{"compound": "V3WCo2Ge3", "space_group": "Amm2", "method": "hybrid DFT (HSE06)", "electronic density of states near the Fermi level (within about 0.2 eV) [states/eV per atom]": 0.432}
{"compound": "Ag2InGaSe4", "space_group": "P-3m1", "method": "DFT (PBEsol)", "mean atomic volume [Å3/atom]": 25.4}